DFT results

Compound, Space group, System, Theory, Remark, Density of states at the Fermi level [states/(eV atom)]
WSi2, I4/mmm, "free-standing 2 nm diameter [110] nanowire, 106 atoms per repeat, as W36Si70", r2SCAN, -, 0.409
AlNi, "Pm-3m, no. 221", "random substitution of nickel by copper, 50% of Ni sites, equivalent to 25.0 per 100 total lattice sites", PBEsol, -, 0.22
Ru48Ta12C40 in the amorphous state, -, generated by melt quenching, LDA on PBEsol geometries, some light atoms bonded to each other; a learned potential made the glass, 0.56
NiSi2, "Fm-3m, no. 225", "random substitution of silicon by chlorine, 18% of Si sites, equivalent to 12.1 per 100 total lattice sites", PBEsol, "the lattice partly rebuilt itself on relaxing; a cell changed shape, which a film might not allow", 0.31